LAK ΔSCF on r2SCAN geometries run on InGaZnO₄ quenched into the amorphous state at 270 K ps⁻¹, O atom (neighbours In at 2.05 Å (which has 5 O), In at 2.08 Å (6 O), In at 2.12 Å (6 O); 3.73 Å from the defect) at an O vacancy (charge 0; the missing O was bonded to 2 In and 1 Ga; nearest metals Ga at 1.1 Å, In at 2.0 Å, In at 3.0 Å, Zn at 3.2 Å and In at 3.6 Å) (remark: not checked against measurements; a learned potential made the glass; includes a lasting rearrangement of the glass) finished: oxygen 1s core-level binding energy minus its mean value in the film without defects = -0.75 eV